Within r2SCAN+rVV10, a film of CuZn(110) on C40-structured TaSi$_{2}$(0001) is found to have an interfacial cleavage energy of 3.38 J m-2, a min(W$_{sep}$, 2γ_metal) of 3.23 J m-2, a θ$_{c}$ of 0 ° and a film–substrate separation of 2.12 Å.
β-Al0.25In0.25Ga1.5O3/β-Al0.5Ga1.5O3 on β-Ga2O3(010) was studied in a dielectric-dependent hybrid + SOC, where its ΔE$_{c}$ (β-Al$_{0.5}$Ga$_{1.5}$O$_{3}$ relative to β-Al$_{0.25}$In$_{0.25}$Ga$_{1.5}$O$_{3}$) equals 0.469 eV, its computed band gap of β-Al$_{0.25}$In$_{0.25}$Ga$_{1.5}$O$_{3}$ equals 5.016 eV and its computed band gap of β-Al$_{0.5}$Ga$_{1.5}$O$_{3}$ equals 5.440 eV.
a cubic ZrO$_{2}$(110)/orthorhombic RuP$_{2}$(010) stack was studied in r2SCAN+rVV10, where its work of separation (WoS) equals 1.18 J m-2, its shortest film–substrate distance equals 1.60 Å and its dipole potential step across the interface equals -2.38 eV.
Within DFT-r2SCAN, the Mg$_{2}$Er/Si(111) interface is found to have a specific interfacial energy of -0.25 J m-2.
Within dielectric-dependent PBE0, a-SiO$_{0.8}$N$_{0.8}$ on an InP substrate (remark: a learned potential made the glass; this method failed its lab check) is found to have a computed electronic band gap of the insulating layer of 6.428 eV.
Fd-3m La2Hf2O7(110) on Fm-3m Pd(110) was studied in r2SCAN+rVV10 (remark: an idealized interface; this method failed its lab check), where its inverse areal capacitance of the interface with ions held fixed equals 4.0 m²/F and its EOT adder in the frozen-ion approximation equals 1.4 Å.
a cubic MgAl$_{2}$O$_{4}$(110)/orthorhombic Sb$_{2}$Se$_{3}$(100) stack was studied in r2SCAN+rVV10, where its work of separation (WoS) equals 0.60 J m-2, its shortest film–substrate distance equals 2.20 Å and its dipole potential step across the interface equals 0.57 eV.
P-4m2 AlInAs2(112) [zincblende (110)] on Pmc21 AlInN2(100) [wurtzite (11-20)] was studied in r2SCAN+rVV10, where its work of separation (WoS) equals 1.42 J m-2, its shortest film–substrate distance equals 1.86 Å and its dipole potential step across the interface equals 0.64 eV.
Within r2SCAN+rVV10, Fm-3m Rh(111) on P63/mmc BaAgSb(0001) (remark: this method failed a lab check: work of separation) is found to have a work of separation (WoS) of 1.00 J m-2.
Within r2SCAN+rVV10, an orthorhombic BiVO$_{4}$(010)/trigonal La$_{2}$O$_{3}$(01$\bar{1}$1) stack is found to have a work of separation (WoS) of 0.84 J m-2, a shortest film–substrate distance of 2.17 Å and a dipole potential step across the interface of 1.69 eV.
Within r2SCAN+rVV10, a cubic ScN(100)/cubic Ag$_{2}$MoO$_{4}$(110) stack is found to have a work of separation (WoS) of 1.68 J m-2, a shortest film–substrate distance of 2.01 Å and a dipole potential step across the interface of -1.43 eV.
amorphous Hf0.6Zn0.4O0.97N0.42 on Si was studied in r2SCAN with hybrid band edges (remark: a learned potential made the glass; this method failed its lab check), where its conduction band offset (barrier for electrons) equals 0.796 eV and its valence band offset (barrier for holes) equals 1.948 eV.
Within DFT-r2SCAN, La replacing Si at the interface between Si(111) and SiO$_{2}$, abrupt interface structure (0.49×10¹⁴ per cm²) (remark: an idealized interface; this method failed its lab check) is found to have a segregation energy from bulk Si of -3.31 eV.
Within r2SCAN+rVV10, P42/nmc ZrO2(001) on Fm-3m TaC(100) (remark: an idealized interface; this method failed its lab check) is found to have an inverse interface capacitance (electronic and ionic response) of -0.9 m²/F and an added EOT (electronic + ionic response) of -0.3 Å.
an orthorhombic FeP$_{2}$(010)/monoclinic ZnSiO$_{3}$(110) stack was studied in r2SCAN+rVV10, where its work of separation (WoS) equals 1.05 J m-2, its shortest film–substrate distance equals 1.61 Å and its dipole potential step across the interface equals -0.36 eV.
a cubic Co(100)/tetragonal ZrH$_{2}$(101) stack was studied in r2SCAN+rVV10, where its work of separation (WoS) equals 2.94 J m-2, its shortest film–substrate distance equals 1.76 Å and its contact potential difference (CPD) equals 0.71 eV.
a trigonal CaMg$_{2}$Sb$_{2}$(0001)/trigonal Ge$_{2}$Sb$_{2}$Te$_{5}$(0001) heterostructure was studied in r2SCAN+rVV10 with HSE06 band edges, where its ΔE$_{v}$ (CaMg$_{2}$Sb$_{2}$ relative to Ge$_{2}$Sb$_{2}$Te$_{5}$) equals 0.32 eV and its ΔE$_{c}$ (CaMg$_{2}$Sb$_{2}$ relative to Ge$_{2}$Sb$_{2}$Te$_{5}$) equals 1.16 eV.
Within r2SCAN+rVV10 with HSE06 band edges, 1L-GaSe/1L-Mo$_{0.25}$W$_{0.75}$Se$_{2}$ (remark: this method failed a lab check: barrier for holes) is found to have a ΔE$_{v}$ (Mo$_{0.25}$W$_{0.75}$Se$_{2}$ relative to GaSe) of 1.004 eV.
a cubic PrCd(100)/hexagonal GaN(11$\bar{2}$0) stack was studied in r2SCAN+rVV10 (remark: this method failed a lab check: work of separation), where its work of separation (WoS) equals 3.04 J m-2.
Within DFT-r2SCAN, the Se-on-P substitutional defect at the interface of In$_{0.5}$Al$_{0.5}$P on (001)-oriented In$_{0.5}$Ga$_{0.5}$P (0.78×10¹⁴ per cm²) is found to have a segregation energy E$_{seg}$ from the In$_{0.5}$Ga$_{0.5}$P interior of 0.07 eV and a segregation energy E$_{seg}$ from the In$_{0.5}$Al$_{0.5}$P interior of -0.02 eV.
Within r2SCAN+rVV10, a tetragonal ZnF$_{2}$(100)/cubic ZrO$_{2}$(111) stack is found to have a work of separation (WoS) of 1.35 J m-2, a shortest film–substrate distance of 1.92 Å and a dipole potential step across the interface of 0.72 eV.
Within r2SCAN+rVV10, 1L-PdSe$_{2}$/1L-HfSe$_{2}$ is found to have a binding energy per unit area of 14.17 meV Å⁻², an interfacial distance of 3.297 Å and an interlayer dipole step of -0.032 eV.
Within HSE06 + SOC, the junction between Mg$_{0.0625}$Zn$_{0.9375}$O and Mg$_{0.375}$Zn$_{0.625}$O, pseudomorphic on Mg$_{0.3125}$Zn$_{0.6875}$O(0001) is found to have a ΔE$_{c}$ (Mg$_{0.375}$Zn$_{0.625}$O relative to Mg$_{0.0625}$Zn$_{0.9375}$O) of 0.438 eV, a computed band gap of Mg$_{0.0625}$Zn$_{0.9375}$O of 2.606 eV and a computed band gap of Mg$_{0.375}$Zn$_{0.625}$O of 3.341 eV.
a-HfO$_{1.22}$N$_{0.52}$ on a 1L MoS$_{2}$ substrate was studied in DFT-r2SCAN (remark: a learned potential made the glass; this method failed its lab check), where its gate dielectric density equals 9.632 g/cc and its high-frequency dielectric constant of the insulator equals 5.165.